Calculated properties

[M06] Ba2GeTe4 (space group P21/m): computed E_gap = 1.9 eV
[PBEsol] Mn8N, thin film exposing the (111) face, thickness of about 8 Å, with substitution of the outermost Mn by Fe (remark: doubtful): computed E_gap = 0.0 eV
[MACE-MPA-0 (machine-learned potential)] Al4Ag6Ni5Cu (space group Fmm2): isotropic shear modulus μ (Hill approximation) = 34.91 GPa, Hill-averaged Young's modulus = 95.51 GPa, maximum zone-centre vibrational frequency of the computational cell = 304.5 cm-1, energy of mixing ΔE_mix (reference states: Cu3Ag3Al2 and Ni3Ag3Al2, both in space group Pmm2) = -3.168 meV atom⁻¹, isotropic Poisson ratio (VRH) = 0.368, longitudinal wave velocity of the polycrystalline aggregate = 4.559 km/s
[PBEsol+DMFT] VWTa2S8 (space group P3m1), neutral vacancy on the Ta sublattice (v_Ta) (site 2 of 2), cell size N_atoms = 36: largest long-lived d-shell local moment in the paramagnetic state = 0.594 μ_B, maximum instantaneous local moment of a d shell = 1.847 μ_B
[SCAN] RhLa4 (space group I41/amd), neutral La on the Rh site (LaRh), cell size N_atoms = 30: density of states within about 0.4 eV of the Fermi energy = 1.142 states/eV per atom
[HSE06] (10-11) Rh3W surface (space group P63/mmc), 12.7 Å slab: density of states within about 0.2 eV of the Fermi energy = 0.676 states/eV per atom
[r²SCAN] Ni4AuIn (space group F-43m), Sn substituting for Au, 1 in 4 (remark: not the ground state; doubtful): density of states within about 0.4 eV of the Fermi energy = 1.017 states/eV per atom
[PBEsol] (11-20) CuAu3Mg4 surface (space group R-3m), 11.4 Å slab: density of states within about 0.2 eV of the Fermi energy = 0.343 states/eV per atom
[HSE06] (101) Bi2Mg2Ba surface (space group I4/mmm), 4.4 Å slab: ionization potential = 4.1 eV
[r2SCAN+D4] AlBrI2 (space group Cm), neutral interstitial Al (Al_i), relative to the pure elements, supercell of 36 atoms (remark: doubtful: it includes the strain energy of another functional's geometry): E_form = 2.7 eV
[r²SCAN] UNi4Al (space group F-43m), In substituting for Al, 1 in 4: substitution energy E_sub = 0.6 eV
[optB88-vdW] SnAg2CaS4 (space group I-42m): electron effective mass m* = 0.21 m_0